Calculated properties

Formula & Space group & System & Functional & Remark & Result \\
\hline
YScN2 & P2/m & - & optB88-vdW & - & calculated HOMO-LUMO gap 0.123 eV \\
hexagonal MoTe$_{2}$ & - & Li$_\text{Mo}$ center, 1 of 8 replaced & HSE06 hybrid DFT & - & calculated HOMO-LUMO gap 0.000 eV; largest single-site spin moment (m$_{max}$) 0.324 Bohr magnetons \\
ordered In$_{0.375}$Ga$_{0.625}$As & R3m & V$_\text{As}$ (q = 0) center (site 3 of 8), simulation box of 48 atoms & HSE06 hybrid DFT & - & calculated HOMO-LUMO gap 0.000 eV \\
Al1 In6 Sb7 & Cm & Ge$_\text{In}$ center (site 4 of 6), 1 of 18 replaced & BEEF-vdW & - & calculated HOMO-LUMO gap 0.000 eV \\
Cs5Nb2S4Br9 & Immm & neutral Nb vacancy, 40-atom cell & vdW-DF2 & - & calculated HOMO-LUMO gap 0.456 eV \\
triclinic CuWO$_{4}$ & - & Bi$_\text{W}$ center, 1 of 4 replaced & HSE06 hybrid DFT & not the ground state & calculated HOMO-LUMO gap 1.337 eV; total spin moment m$_{s}$ of the cell 5 Bohr magnetons; largest single-site spin moment (m$_{max}$) 1.081 Bohr magnetons \\
Ge1 Li4 Mg2 Si1 & Cmm2 & - & vdW-DF & - & calculated HOMO-LUMO gap 0.156 eV \\
ordered Ta$_{0.5}$Nb$_{0.5}$P & C2 & V$_\text{P}$ (q = 0) center (site 3 of 4), simulation box of 36 atoms & GAM & - & calculated HOMO-LUMO gap 0.000 eV \\
wurtzite BP & - & Ni$_\text{B}$ center, 1 of 36 replaced & SOGGA & doubtful: the moment doesn't fit the electron count, so bands are partly filled on this k-mesh & calculated HOMO-LUMO gap 0.000 eV \\
clinohedrite (CaH$_{2}$ZnSiO$_{5}$) & - & N$_\text{O}$ center (site 5 of 5), 1 of 20 replaced & PBE0 & - & calculated HOMO-LUMO gap 3.446 eV; total spin moment m$_{s}$ of the cell 1 Bohr magnetons; largest single-site spin moment (m$_{max}$) 0.597 Bohr magnetons \\
two-layer pseudowollastonite (CaSiO$_{3}$) & - & Cu$_\text{Ca}$ center (site 2 of 2), 1 of 6 replaced & HSE06 hybrid DFT & - & calculated HOMO-LUMO gap 3.847 eV; total spin moment m$_{s}$ of the cell 1 Bohr magnetons; largest single-site spin moment (m$_{max}$) 0.791 Bohr magnetons \\
Rb2Mn3Se4 & Ibam & neutral Mn vacancy (site 2 of 2), 36-atom cell & DFT (PBEsol) & not the ground state & calculated HOMO-LUMO gap 0.000 eV; calculated largest energy gap near the Fermi level 0.316 eV \\